Within rev-vdW-DF2, adsorbed NO on Rh(111) with preadsorbed Cl at 6.0 atoms/nm² (surface cell area 1.01 nm²) is found to have a nearest-neighbour N_ads–Rh_surf distance of 1.99 angstrom and an intra-adsorbate N–O bond length of 1.20 angstrom.